Computed values

[ωB97X-D3(BJ)] transition state of the gas-phase reaction Hf(CH3O)3Cp + Si(OH)(CH3)(OSiH3)2 → Hf(OSi(CH3)(OSiH3)2)(CH3O)3 + CpH, singlet path; second reactant: a molecular model of a silanol beside a methyl; surface modeled: a low-k organosilicate (remark: another of the model's groups binds in the highest saddle, which may lie too low): interatomic distance R(Hf-C) of the cleaving bond = 2.61 Å, Mayer bond order of the breaking Hf–C bond = 0.61, interatomic distance R(H-O) of the cleaving bond = 1.25 Å, Mayer bond order of the breaking H–O bond = 0.34, length of the developing hafnium–oxygen bond = 2.11 Å, MBO of the forming Hf–O bond = 0.60
[RPBE] Ru (elemental ruthenium), Ru-vacancy-assisted migration of Ru-site W, path: the lowest for long-range travel (remark: a rival form or path lies close; the same calculation in PBEsol missed its lab check): lowest principal component of the activation elastic dipole tensor, transition state minus the orientation average of the ground state (positive if the crystal expands) = 0.9 eV, intermediate principal component of the activation elastic dipole, saddle point minus orientation-averaged ground state (positive if it expands the crystal) = 6.2 eV, highest principal value of the activation elastic dipole tensor (saddle point minus orientation-averaged ground state, positive for expansion) = 9.7 eV
[r²SCAN] 4H-carborundum, La atom occupying a C lattice site (La_C), 4H polytype, hexagonal C site, charge state -1, La relaxed off-center: minimum principal value of the onsite force-constant tensor Φii of the lanthanum atom = 13.4 eV/Å², La self-force constant in the principal direction of intermediate stiffness = 15.7 eV/Å², largest eigenvalue of the on-site force-constant matrix of La = 18.1 eV/Å²
[PBE0-D3(BJ)//ωB97X-D3(BJ)] the gas-phase dissociative electron attachment e⁻ + InCl2(Me-amd) → InCl2⁻ + Me-amd, Me-amd: N,N'-dimethylacetamidinato (remark: not checked against measurements): thermochemical threshold at 0 K = 0.14 eV
[optB88-vdW//r2SCAN+rVV10] amorphous SiO2 with 4.1 OH per nm², inhibitor layer of 3-hexyne (bound by hexyne + H* → C6H11*), 1.45 nm² cell (remark: r2SCAN+rVV10 missed its lab check on layers' densities and losses; one patch of a glass that a learned potential made; the slab has a lower form; this layer may not form): saturation density of molecules, until sites are exhausted or further molecules bind over 0.7 eV more weakly than the first = 3.4 molecules per nm²
[r2SCAN+rVV10] a free-standing (011) film of 8 cation layers cut from monoclinic (P21/c) Hf0.5Zr0.5O2, Hf and Zr in alternate planes, with 3 H2O taken up on each face per 38 Å² cell (remark: not checked against measurements; sensitive to the arrangement of H): distance between cation planes 1 and 2, counting from the side with the higher vacuum potential = 1.608 Å, distance between cation planes 2 and 3, counting from the side with the higher vacuum potential = 2.110 Å, distance between cation planes 3 and 4, counting from the side with the higher vacuum potential = 1.581 Å, distance between cation planes 4 and 5, counting from the side with the higher vacuum potential = 2.125 Å, distance between cation planes 5 and 6, counting from the side with the higher vacuum potential = 1.581 Å, distance between cation planes 6 and 7, counting from the side with the higher vacuum potential = 2.108 Å
[HSE06 on r2SCAN geometries] InGaZnO4 in a low-density amorphous state at 5.24 g/cm³, O atom (bonded to 1 In, 1 Ga and 2 Zn; 3.61 Å from the defect) at interstitial H (charge +1; as a hydroxyl; nearest metals Ga at 2.5 Å, Zn at 2.7 Å, In at 2.9 Å, Ga at 3.0 Å and In at 3.0 Å) (remark: such values missed their lab check; a learned potential made the glass): oxygen-17 quadrupolar coupling C_Q = -3.65 MHz
[transition-state theory on HSE06-D3(BJ)//r2SCAN+rVV10] non-crystalline Si3N4 with 4.3 surface NH2 and 4.3 surface NH per square nanometer, reaction Hhfac → C5HO2F6* + H* (Hhfac = hexafluoroacetylacetone (enol)), cell footprint 1.16 nm², gas pressure set to 10 Pa (remark: r2SCAN+rVV10 missed its lab check on sticking probabilities; its edge-sharing tetrahedra may be unusually reactive; no saddle was found; one patch of a glass that a learned potential made; the product can fall back, so it assumes a further step that takes 1 s; the slab has a lower form): base-10 logarithm of the per-site net rate in s⁻¹ at 150 °C, assuming no competing reactions = 0.9, base-10 logarithm of the per-site net rate in s⁻¹ at 250 °C, assuming no competing reactions = -1.9, base-10 logarithm of the per-site net rate in s⁻¹ at 350 °C, assuming no competing reactions = -3.8, base-10 logarithm of the per-site net rate in s⁻¹ at 450 °C, assuming no competing reactions = -5.1
[PBEsol on r2SCAN+rVV10 geometries] shorted MIM capacitor with a wurtzite Al0.67Sc0.33N(0001) dielectric and Al(111) electrodes, 8 cation planes thick, ordered alloy with zigzag chains of the rarer cation, fcc Al strained to fit the film, abrupt single-domain model, with 1 N added for each outermost cation at its top interface, at the top electrode (remark: the same calculation in r2SCAN+rVV10 missed its lab check; an electrode reconstructed; a band edge is near the Fermi level in r2SCAN+rVV10, so carriers may spill into the film; includes any change in the interface's bonding): ΔΦB for electrons (P away from electrode − P toward electrode) = 1.31 eV
[ωB97X-D3(BJ)] gaseous CH2(SiCl3)2⁺, doublet, cation of: bis(trichlorosilyl)methane: maximum Hirshfeld spin population on a single Cl atom = 0.48, lowest integrated spin density on a single Si atom (Hirshfeld partitioning) = 0.01, maximum Hirshfeld spin population on a single Si atom = 0.02, sum of Hirshfeld atomic spin populations over the CH2 group = 0.00
[r2SCAN+rVV10] clean (2×1)-reconstructed Si0.5Ge0.5(001) under −2.0% epitaxial strain, matched to Si, reaction SiH4(g) → SiH3* + H* (dissociative adsorption; SiH3 goes to the Si atom and H to the Ge atom) at the two atoms of one dimer (bare Si and bare Ge), lateral cell area of 2.36 nm² (remark: one random arrangement of the alloy): length of the newly formed Si-Si bond in the product = 2.33 Å, interatomic distance of the newly created H-Ge bond in the reaction product = 1.54 Å
[r²SCAN] LuCd2 (P6/mmm), r2SCAN structure (remark: the lattice has imaginary phonons at 295 K in one or more functionals): specific Sharvin conductance, (0001) plane = 0.826 ×10¹⁵ S/m², specific Sharvin conductance, (10-10) plane = 0.585 ×10¹⁵ S/m², specific Sharvin conductance, (11-20) plane = 0.603 ×10¹⁵ S/m², specific Sharvin conductance, (10-11) plane = 0.798 ×10¹⁵ S/m²
[r2SCAN+rVV10] C2H6 adsorbed on θ-TaN(0001), with a full layer of NH in the places of the next N, coverage 1.12 per nm², intact (remark: an idealized termination): shortest intermolecular-type (nonbonded) H···H distance, adsorbed species to surface = 2.16 Å, largest adsorption-induced change in C-H bond length = 0.002 Å, largest Δr(C–C) upon adsorption = 0.001 Å
[rev-vdW-DF2] the reaction Nb(Cp)* → Nb(cyclo[CCHCHCHCH])* + H* on Si-terminated NbSi2(10-12) (remark: this method missed its lab check; the barrier may be too low, as DFT didn't follow the whole path): ETS − EIS, with the adsorbed reactant as initial state = 1.55 eV
[ωB97M-V/C-PCM//B3LYP-D4] the aqueous cleavage of the Si-N bond of Si(NH2)3-NH2 (a cluster model of silicon nitride) by HO2⁻ (keeping its O-O bond), 3 further explicit waters, etchant at 1 mol/L, associative path (remark: this method missed its lab check; ωB97M-V's Si-N barriers are far below those from measured etch rates): effective activation Gibbs energy at 25 °C (maximum rise above the lowest preceding minimum, reactants included) = 62.2 kJ/mol, lg(k/s⁻¹) per bond from Eyring theory at 25 °C and c(etchant) = 1 mol/L = 1.9
[ωB97M-V//ωB97X-D3(BJ)] intermediate of the gas-phase reaction SiCl(CH3)3 + Si(NH2)4 → Si(CH3)3(NH2) + SiCl(NH2)3, singlet, whose only reacting bonds are the old Si-N and the new Si-N; second reactant: a molecular model of an amino group; surface modeled: silicon nitride (remark: not checked against measurements): relative enthalpy ΔH at 298 K (isolated reactants taken as zero) = 9.1 kJ/mol
[transition-state theory on optB88-vdW//r2SCAN+rVV10] bare W(110), (tert-butylimido)tris(dimethylamido)tantalum adsorbed on a full inhibitor layer of aniline (bound by aniline → C6H6N* + ½ H2; 2.0 per nm²), 1.48 nm² cell (remark: not checked against measurements; with estimated vibrations): Arrhenius activation energy for molecular desorption (250 °C) = 1.15 eV, log10 k_des (k_des in s⁻¹) for desorption of the intact molecule at 150 °C = 6.1, log10 k_des (k_des in s⁻¹) for desorption of the intact molecule at 250 °C = 8.7, log10 k_des (k_des in s⁻¹) for desorption of the intact molecule at 350 °C = 10.5
[HSE06-D3//r2SCAN+rVV10] [Al(NMe2)3]2 adsorbed on hydroxylated α-Al2O3(0001), with 15.3 bridging OH per nm², adsorbed without dissociation, 0.73/nm² (remark: not checked against measurements): E_ads (negative for stable adsorption) = -1.14 eV
[r²SCAN] Si dangling bond back-bonded to two Si and one O near the interface of the HfO2/SiO2/Si(001) stack, 0.5 Å into the Si from interface 4, the lower (001) face of Si against SiO2, total charge -1, reaction: Si-H + H in a bond of the channel → bare Si + H2 (remark: one path at one site in one model; the bonds that change differ from those named; the products have a lower arrangement; only H's modes are counted; the same calculation in HSE06 missed its lab check): zero-point energy correction to the forward activation energy, with hydrogen = -0.129 eV, ZPE correction to the forward barrier (D) = -0.092 eV, change in reverse barrier height due to zero-point energy, H case = -0.053 eV, zero-point shift of the backward barrier, ²H = -0.037 eV, reaction ZPE change, products minus reactants, with ¹H = -0.077 eV, difference in zero-point energy between products and reactants, with deuterium = -0.054 eV
[HSE06 on r2SCAN+rVV10 geometries] polar orthorhombic HfO2 containing Zr on 25% of the cation sites in a planar arrangement, adjacent cation planes normal to the b axis being filled in turn, σ = 0, Hf24Zr8O64 cell, lowest unconstrained +P → −P path found for 32 f.u.: calculated band gap (at the transition state) = 5.79 eV
[r2SCAN+rVV10] a shorted capacitor of tetragonal (P4mm) BaTiO3 (001) between Au(001) electrodes, 17 cation planes thick, ending in BaO, fcc Au strained to fit the film, abrupt single-domain model (remark: this method missed its lab check; includes any change in the interface's bonding): ΔΦB for electrons (P away from electrode − P toward electrode) = 0.49 eV, thick-film-scaled ΔΦB for electrons (P away from electrode − P toward electrode) = 0.61 eV, effective screening length = 0.079 Å
[rev-vdW-DF2] atomic O adsorbed on bare tetragonal W2N(001), of the β-Mo2N type, adsorbate loading of 0.68 per nm² (remark: the surface is metastable, as it has a lower form): shortest O-W bond length between adsorbate and surface = 1.72 Å
[LAK on r2SCAN geometries] amorphous oxide with a metal composition of In:Ga:Zn = 1:3:6, In atom (bonded to 6 O; 3.81 Å from the defect) at an O vacancy (charge +2; the missing O was bonded to 2 Ga and 1 Zn; nearest metals Ga at 1.8 Å, Zn at 2.0 Å, Ga at 2.7 Å, Zn at 3.0 Å and Zn at 3.5 Å) (remark: such values missed their lab check, which had only other elements; a learned potential made the glass; includes a lasting rearrangement of the glass): indium-115 quadrupolar coupling C_Q = -184 MHz
[PBEsol on rescaled r2SCAN geometries] Al (Fm-3m), Si-H pair (Si on Al's site and interstitial H), 108-site supercell, 1.91 Å apart, sharing no host neighbours, H beside 3 Al (remark: not checked against measurements; takes r2SCAN's k-mesh correction, which is too large for this functional): binding energy Eb (positive values indicate an attractive interaction) = -0.055 eV